First-principles data

## ScTiNi2 (P4/mmm), (110) surface, 6.4 Å film
LDA results
density of states within about 0.2 eV of the Fermi energy: 0.813 states/eV per atom

## SrCaNi₃(11-20) (No. 156), 4.0 Å slab
PBEsol results
density of states within about 0.2 eV of the Fermi energy: 1.197 states/eV per atom

## BaFeP(100) (No. 129), 9.5 Å slab
TM results
density of states within about 0.2 eV of the Fermi energy: 1.030 states/eV per atom

## YAu (No. 63)
r²SCAN results
density of states within about 0.2 eV of the Fermi energy: 0.697 states/eV per atom
avg. Fermi velocity v_F: 3.859 10⁵ m/s